DFT results

When a freestanding 0.76 nm (111) film of cubic CoSi (space group P2_13, no. 198) (top surface Co-terminated (cut 0.71 Å above the next Si layer), bottom surface different, 12 atomic layers, ordered H coverage of 3 nm⁻² on the top surface only) is calculated with RPBE on rescaled r2SCAN geometries (remark: not checked against measurements), the [E(slab + n H) − E(slab) − (n/2) E(H2)]/n without ZPE is -0.43 eV.

When Sn(NMe2)4 adsorbed on fluorinated rutile SnO2(110), with 4.7 terminal F and 4.7 bridging F per nm² (molecular adsorption, coverage 0.78 nm⁻²) is calculated with r2SCAN+rVV10 (remark: the gap nearly closes, so it's sensitive to the cell and method; at best metastable, as a reacted form is lower in r2SCAN+rVV10), the adsorbate net charge from Bader analysis is 1.00 e, the shift in the local vacuum level above the surface upon adsorption is -3.29 eV and the adsorbate spin magnetic moment from Hirshfeld partitioning (absolute value) is 0.97 Bohr magnetons.

We ran DD-RSH-CAM on the point defect Ba_In in monoclinic ordered In0.125Al0.875N (space group Cm, no. 8) (alloy with ordered site occupancies) (remark: this method missed its lab check) and found that its highest stable charge state is 3 e and its lower limit of the stable charge states is -1 e.

We ran optB86b-vdW on r2SCAN geometries on Pt solute in orthorhombic TiSi (space group Pnma, no. 62) (chemical potentials bounded by the elemental phases or spontaneous vacancy formation, competing compounds not considered) (remark: the same calculation in r2SCAN missed its lab check; this route is in doubt) and found that its equilibrium activation energy for diffusion by the Si vacancy mechanism, relative to its most stable site (Ti-rich limit) is 3.96 eV and its activation energy for Si-vacancy-mediated diffusion at equilibrium under Si-rich conditions, referenced to the most stable site is 5.64 eV.